* Ti4Mo3Pt (space group Pmmm): MACE-MPA-0 (machine-learned potential) lowest optical phonon at the zone centre (negative if imaginary) 76.19 cm⁻¹
* BaRaCaSeO6 (space group F-43m), on the lattice of BaRaCaTeO6: PBEsol lowest optical phonon at the zone centre (negative if imaginary) 88.62 cm⁻¹, mean electronic relative permittivity 4.269, long-wavelength refractive index (mean over directions) 2.066, birefringence (extraordinary less ordinary index) 0.000
* trigonal Al3PAs2 (space group P3m1): PET-OMat-S+D3(BJ) (machine-learned potential) lowest optical phonon at the zone centre (negative if imaginary) 61.30 cm⁻¹
* trigonal InGa5Sb6 (space group P3m1): MACE-MPA-0+D3(BJ) (machine-learned potential) lowest optical phonon at the zone centre (negative if imaginary) 25.46 cm⁻¹